DFT results

Compound  Symmetry  Case  Functional  Remark  Average outward displacement of the defect's nearest neighbors [Å]  Greatest distance moved by any host atom [Å]
In<sub>3</sub>Ga<sub>3</sub>P<sub>2</sub>As<sub>4</sub>  P3m1  neutral vacant Ga site (Va<sub>Ga</sub>) (site 2 of 3), simulation box of 48 atoms  DFT-r2SCAN  -  -0.111  0.412
AuO  C2/c  neutral vacant O site (Va<sub>O</sub>), simulation box of 32 atoms  DFT-r2SCAN  -  -0.319  0.760
TiMo<sub>3</sub>S<sub>6</sub>Te<sub>2</sub>  P1  neutral vacant Mo site (Va<sub>Mo</sub>) (site 3 of 3), simulation box of 24 atoms  r2SCAN+D3(BJ)  doubtful: the cell, or its vacuum, may be too small for this result  0.098  0.640
Mo<sub>3</sub>VS<sub>4</sub>Te<sub>4</sub>  Imm2  neutral vacant S site (Va<sub>S</sub>) (next to 3 Mo), simulation box of 24 atoms  rVV10  -  -0.020  0.121
Y6PAs5  C2/m  neutral As vacancy (site 1 of 3), 36-atom cell  DFT-r2SCAN  -  0.056  0.067
Ta<sub>5</sub>NbC<sub>6</sub>  P-3m1  neutral vacant Ta site (Va<sub>Ta</sub>) (site 2 of 3), simulation box of 48 atoms  DFT-r2SCAN  -  0.051  0.093
Mg<sub>14</sub>GaSn  P-6m2  neutral vacant Mg site (Va<sub>Mg</sub>) (next to 1 Ga, 10 Mg and 1 Sn), simulation box of 32 atoms  DFT-r2SCAN  -  -0.034  0.138
In<sub>6</sub>GaTe<sub>4</sub>Se<sub>3</sub>  Cm  neutral vacant In site (Va<sub>In</sub>) (site 3 of 6), simulation box of 42 atoms  DFT-r2SCAN  -  0.001  0.212
LaAu<sub>4</sub>ZnAl<sub>2</sub>  R-3m  neutral vacant Al site (Va<sub>Al</sub>), simulation box of 32 atoms  DFT-r2SCAN  -  0.015  0.171
SrPt<sub>4</sub>ZnSb  P-1  neutral vacant Pt site (Va<sub>Pt</sub>) (site 2 of 4), simulation box of 42 atoms  DFT-r2SCAN  -  -0.100  0.502
K<sub>3</sub>LiIrO<sub>4</sub>  C2/c  neutral vacant K site (Va<sub>K</sub>) (9-fold site), simulation box of 36 atoms  DFT-r2SCAN  -  0.088  0.310
Cu<sub>4</sub>GaGe  C2/m  neutral Ga-on-Cu antisite (Ga<sub>Cu</sub>) (next to 7 Cu, 4 Ga and 1 Ge), simulation box of 24 atoms  DFT-r2SCAN  -  0.048  0.356
Mg<sub>2</sub>FeRh<sub>4</sub>Ge  P4/mmm  neutral Fe-on-Mg antisite (Fe<sub>Mg</sub>) (site 2 of 2), simulation box of 32 atoms  DFT-r2SCAN  -  -0.056  0.057
Cd<sub>8</sub>S<sub>6</sub>SeTe  R3m  neutral vacant Cd site (Va<sub>Cd</sub>) (site 5 of 8), simulation box of 48 atoms  DFT-r2SCAN  -  -0.041  0.149
AuCoO<sub>2</sub>  R-3m  neutral Au-on-Co antisite (Au<sub>Co</sub>), simulation box of 28 atoms  DFT-r2SCAN  -  0.194  0.196
Cr3Si-type Nb<sub>3</sub>Sb  -  neutral vacant Sb site (Va<sub>Sb</sub>), simulation box of 32 atoms  DFT-r2SCAN  -  -0.020  0.023